Calculated properties

According to DFT (PBEsol), the band of the O-H stretch of OH bonded to Si (the higher in wavenumber of 2 such; one mode per cell) at the reacting site after the step Y-O-H* + HfCl4 → Y-O-HfCl3* + HCl (earlier: YCp3 binds at O-H and loses Cp as CpH, then H2O replaces the grafted group's Cp with OH, releasing CpH (twice)) on (101) surface of α-cristobalite SiO2 with 4.9 Q³ silanols/nm² (1.6 nm² cell) (remark: not checked against measurements; another conformer than in r2SCAN+rVV10; one OH had gained or lost an atom beforehand, which the equation doesn't show; the product may have lower forms) has an infrared intensity per cell for polarization perpendicular to the surface of 44 km/mol.
At the DFT (r2SCAN) level, the 60 Zn atoms in a-In-Zn-O (cation ratio In:Zn = 1:5) (defect-free, quenched sample 4) (remark: such values missed their lab check; a learned potential made the glass) shows a mean abs(C_Q) of Zn-67 over all sites of 20.1 MHz, a ⁶⁷Zn QCC C_Q (mean magnitude over the 50 atoms with oxygen coordination number 4) of 20.6 MHz and a ⁶⁷Zn QCC C_Q (mean magnitude over the 9 atoms with oxygen coordination number 5) of 13.7 MHz.
At the r²SCAN+rVV10 level, the etch step (*Ge)GeI3 + I(g) → *Ge• + GeI4(g) (I• breaking the last Ge-Ge back bond) on (111) surface of germanium with one H atop every top-layer Ge atom (1.25 nm² cell) (remark: this method missed its lab check on barriers; a barrierless path may exist; its electronic state is in doubt; other bonds change too; semilocal DFT tends to lower or remove radicals' barriers) shows a reverse activation barrier relative to the adsorbed products of 0.66 eV.
According to DFT (r2SCAN), the (C_{Si}–C_{Si}) defect complex in 3C-silicon carbide (3C polytype, charge +2, Cs symmetry, atom: the defect's C with the longer distance to its nearest C, with 3 C as neighbours) (remark: the structure may be metastable in r2SCAN) has a largest principal self-force constant with all other atoms frozen of 30.8 eV/Å², a middle eigenvalue of the on-site force-constant matrix with all other atoms held fixed of 30.2 eV/Å² and a self-force constant along the softest principal axis with the rest of the lattice frozen of 19.6 eV/Å².